Calculated properties

* Sb2Se2Te [R-3m], +1.5% shear strain between [11-20] and [0001]: HSE06+D3 mean distance to the nearest neighbour 2.850 Å, shortest distance from Se to its first shell of neighbours 2.783 Å, longest distance from Se to its first shell of neighbours 2.789 Å
* trigonal AgCsF₆Pb [No. 149], on the lattice of CsNaPbF6: r2SCAN meta-GGA mean distance to the nearest neighbour 2.208 Å, mean distance from the Ag site to its 6 nearest neighbours 2.409 Å
* tetragonal NiPd₂ [No. 139], +3% uniaxial strain along [001], other dimensions held: r2SCAN meta-GGA mean distance to the nearest neighbour 2.611 Å, shortest distance from Pd to its first shell of neighbours 2.611 Å, longest distance from Pd to its first shell of neighbours 2.859 Å
* L21 Ni₂SnZr, on the lattice of NbNi2Sn: r2SCAN meta-GGA mean distance to the nearest neighbour 2.663 Å, mean distance from the Zr site to its 8 nearest neighbours 2.663 Å
* tetragonal CrV₇ [No. 139], +3% biaxial strain in the (001) plane, other dimensions held: r2SCAN meta-GGA mean distance to the nearest neighbour 2.603 Å, shortest distance from Cr to its first shell of neighbours 2.596 Å, longest distance from Cr to its first shell of neighbours 2.596 Å
* MnSc2S2Se2 [P1]: HSE06 hybrid DFT (remark: doubtful: two programs disagree under PBEsol) mean distance to the nearest neighbour 2.479 Å
* triclinic AuBaO₄ [No. 2], on the lattice of BaCuO4: HSE06 hybrid DFT mean distance to the nearest neighbour 1.818 Å, mean distance from the Au site to its 4 nearest neighbours 1.977 Å
* monoclinic Cu₂In₂S₃Te [No. 5], +2.4% shear strain between [100] and [010]: r2SCAN meta-GGA mean distance to the nearest neighbour 2.394 Å, shortest distance from Cu to its first shell of neighbours 2.309 Å, longest distance from Cu to its first shell of neighbours 2.599 Å
* monoclinic B₂Ga₂P₅Sb [No. 8], on the lattice of Ga2AlB2P5: DFT (PBEsol) mean distance to the nearest neighbour 2.102 Å, mean distance from the Sb site to its 4 nearest neighbours 2.581 Å
* infinite-layer CuO₂Sr [No. 123], +2.25% shear strain between [110] and [001]: r2SCAN meta-GGA mean distance to the nearest neighbour 2.111 Å, shortest distance from Sr to its first shell of neighbours 2.585 Å, longest distance from Sr to its first shell of neighbours 2.626 Å
* trigonal CN₄Ru₄Ta [No. 156], on the lattice of TaMo4CN4: r2SCAN meta-GGA mean distance to the nearest neighbour 2.058 Å, mean distance from the Ru site to its 6 nearest neighbours 2.224 Å
* GeSe [R-3m], on the lattice of GeTe: r2SCAN+rVV10 mean distance to the nearest neighbour 2.636 Å, mean distance from the Se site to its 3 nearest neighbours 2.636 Å
* trigonal CaMg₂Sb₂ [No. 164], +1.5% uniaxial strain along [11-20], other dimensions held: r2SCAN meta-GGA mean distance to the nearest neighbour 2.940 Å, shortest distance from Ca to its first shell of neighbours 3.276 Å, longest distance from Ca to its first shell of neighbours 3.303 Å
* rhombohedral Au₃BiInSn [No. 146], +1.8% shear strain between [11-20] and [1-100]: r2SCAN meta-GGA mean distance to the nearest neighbour 2.865 Å, shortest distance from In to its first shell of neighbours 2.861 Å, longest distance from In to its first shell of neighbours 3.171 Å
* cubic tin dioxide [No. 205], +0.75% shear strain between [110] and [001]: HSE06 hybrid DFT mean distance to the nearest neighbour 2.074 Å, shortest distance from Sn to its first shell of neighbours 2.071 Å, longest distance from Sn to its first shell of neighbours 2.084 Å
* tetragonal Ag₄AlInSc₆ [No. 139], on the lattice of Sc6Cu4AlIn: r2SCAN meta-GGA mean distance to the nearest neighbour 2.853 Å, mean distance from the Ag site to its 8 nearest neighbours 2.859 Å
* L12 Au₃Cu, +2.4% shear strain between [110] and [001]: r2SCAN meta-GGA mean distance to the nearest neighbour 2.812 Å, shortest distance from Cu to its first shell of neighbours 2.812 Å, longest distance from Cu to its first shell of neighbours 2.860 Å
* orthorhombic silver sulfide [No. 19], on the lattice of Ag2Se: r2SCAN meta-GGA mean distance to the nearest neighbour 2.611 Å, mean distance from the S site to its 6 nearest neighbours 2.718 Å
* tetragonal RhTi₂ [No. 139], -3% uniaxial strain along [001], other dimensions held: r2SCAN meta-GGA mean distance to the nearest neighbour 2.652 Å, shortest distance from Ti to its first shell of neighbours 2.652 Å, longest distance from Ti to its first shell of neighbours 3.213 Å
* monoclinic AlAs₂Ga [No. 10], on the lattice of GaAlP2: r2SCAN meta-GGA mean distance to the nearest neighbour 2.373 Å, mean distance from the As site to its 4 nearest neighbours 2.376 Å
* orthorhombic Se₄Si₃ [No. 55], +1.6% uniaxial strain along [010], other dimensions held: r2SCAN meta-GGA mean distance to the nearest neighbour 2.455 Å, shortest distance from Si to its first shell of neighbours 2.433 Å, longest distance from Si to its first shell of neighbours 3.031 Å
* tetragonal barium peroxide, -4.5% biaxial strain in the (110) plane, other dimensions held: HSE06 hybrid DFT mean distance to the nearest neighbour 1.818 Å, shortest distance from Ba to its first shell of neighbours 2.549 Å, longest distance from Ba to its first shell of neighbours 2.786 Å
* KTe [Pbam], on the lattice of RbTe: r2SCAN meta-GGA mean distance to the nearest neighbour 3.239 Å, mean distance from the K site to its 11 nearest neighbours 3.833 Å
* monoclinic Li₂LuSe₄Y [No. 10], on the lattice of Li2LaYSe4: r2SCAN meta-GGA mean distance to the nearest neighbour 2.885 Å, mean distance from the Lu site to its 6 nearest neighbours 2.862 Å